Simulation summary

CoCu3Al (space group I4mm), (110) surface, 7.5 Å film by PBEsol → surface energy 1.73 J/m2
Cd2ZnSe3 (11-20) surface (space group P3m1, #156), 4.2 Å slab by PBEsol+D3 (remark: doubtful: it includes the strain energy of another functional's geometry) → surface energy 0.42 J/m2